Computed values

Formula, Space group, Case, Functional, Remark, Result
MgPd9Ta2, "I4/mmm, No. 139", -, r2SCAN meta-GGA, -, B0 185 GPa
C6NbTa5, "C2/m, No. 12", dilute limit of Ni doping, r2SCAN meta-GGA, -, Ni solution enthalpy 1.87 eV; dissolution energy of nickel at saturation 2.04 eV; ΔV_rel(Ni) 7.2 Å3
Mg3Nb6O11, "P-3m1, No. 164", -, GGA-PBEsol, -, B0 195 GPa
CoAl31Bi16P16, C2, -, r²SCAN+rVV10, the magnetic order is undecided, maximum local magnetic moment 1.98 μB; saturation magnetization 0.01 T; energy of the lowest non-ferromagnetic order relative to the ferromagnetic state 0.0 meV per magnetic atom
Ir3MgTi2(11-20) surface, "P-3m1, No. 164", -, the study of adsorption in HSE06 (starting from r²SCAN's structures), -, H adsorption energy (HSE06) -1.162 eV
MgCdTe2, P-4m2, -, r2SCAN meta-GGA, -, volumetric mass density 4.72 g/cm3; signed distance to the hull of all other phases (positive above) 3 meV per atom; cohesive energy 2.64 eV atom⁻¹
CsMo6Te7, R-3, (10-11) surface, RPBE, relaxed again to a volume 11% larger than its try's, *CO adsorption energy ΔE from RPBE -1.15 eV
IrSiV6(1 1 0) surface, "Pm-3, No. 200", -, r2SCAN meta-GGA, -, surface energy γ 3.08 J m⁻²
BaBiLaO6Sr(1 1 -2) surface, "P-1, No. 2", -, r²SCAN+rVV10, -, surface energy γ 1.15 J m⁻²
As2Ge2Se5, "P-3m1, No. 164", -, HSE06+D3, -, net magnetic moment μ 0.00 μ_B/atom
Al2O7SiSr2, "P2_1, No. 4", -, r²SCAN+rVV10, -, volumetric mass density 3.82 g/cm3; signed distance to the hull of all other phases (positive above) -9 meV per atom; cohesive energy 6.39 eV atom⁻¹
Mg8Sc15RhO32, R-3m, -, r²SCAN0, -, volumetric mass density 3.76 g/cm3; signed distance to the hull of all other phases (positive above) 44 meV per atom
D022 TiAl3, I4/mmm, -, r2SCAN meta-GGA, -, elongation of the equilibrium crystal habit 1.06; flatness of the Wulff polyhedron 1; area-averaged γ of the equilibrium crystal shape (ECS) 1.706 J m⁻²; energy of formation for a particle 5 nanometres in size -0.214 eV atom⁻¹; Wulff crystal sphericity 0.92
Ba7TiW8O32, P1, -, B3LYP, -, ΔHf -2.84 eV atom⁻¹
Al3Ca2Ge, "Cm, No. 8", -, r2SCAN meta-GGA, -, calculated band gap Eg 0.00 eV
Ge4TeSe3, R3m, (10-14) surface, r²SCAN+rVV10, -, surface energy γ 0.33 J m⁻²
As4CdGa2Sn, "I-42m, No. 121", -, evGW0, -, calculated band gap Eg 0.63 eV
Ag3Te4Zr, "P-43m, No. 215", neutral Zr-site vacancy, r²SCAN+rVV10, -, ΔM_tot per vacancy 0.00 μB
C3Ta2V2(10-17) surface, "R-3m, No. 166", -, r2SCAN meta-GGA, -, surface energy γ 1.99 J m⁻²
AsNdTe, "Pnma, No. 62", -, "derived from HSE06, and from the study of doping limits (r²SCAN+rVV10, against HSE06's band edges)", -, separation of the n-type and p-type Fermi-level pinning energies 1.70 eV
NaLaOsH6, F-43m, -, r2SCAN meta-GGA, -, average volume per atom 10.9 Å³/atom
ordered Ba0.25Sr0.75TiO3, "I4mm, No. 107", Al interstitial, "the study of a defect (r²SCAN, against HSE06's band edges)", -, "defect formation energy E_f (EF at midgap, most favorable chemical potentials) -0.95 eV; interstitial E_f at EF = Eg/2 (elemental chemical potential) -1.58 eV"
O9Te4(0001) surface, "R-3, No. 148", -, r²SCAN+rVV10, -, electron affinity Eea calculated with a semilocal XC functional 4.06 eV; VBM depth below vacuum (semi-local functional) 6.90 eV
ZrPd7As2, I4/mmm, -, r2SCAN meta-GGA, -, average volume per atom 16.5 Å³/atom
BaO9Si3V, "Cc, No. 9", -, r²SCAN+U, -, volumetric mass density 3.73 g/cm3
ILaS(0 1 0) surface, "Pbca, No. 61", -, r2SCAN meta-GGA, -, ionization energy 6.50 eV
Ag3SbS4, Pmn21, Bi on S's site, "r²SCAN, against HSE06's band edges", -, donor ionization energy 0.64 eV; energy separation between the deepest defect level and the nearest band edge 0.55 eV
Ge, -, -, r²SCANh, -, ΔHf 0.00 eV atom⁻¹
Y3MoO6, R-3, -, r2SCAN meta-GGA, -, modulus of rigidity 57 GPa; Young's modulus of elasticity 154 GPa
Cu8MnO32V7, "Cm, No. 8", -, r²SCAN+U+rVV10, -, average volume per atom 10.6 Å³/atom
La2Au5Ge3, Ibam, (101) surface, r2SCAN meta-GGA, -, surface energy γ 0.89 J m⁻²
ZrTa3N6, Pmc21, -, r2SCAN meta-GGA, -, modulus of rigidity 174 GPa; Young's modulus of elasticity 445 GPa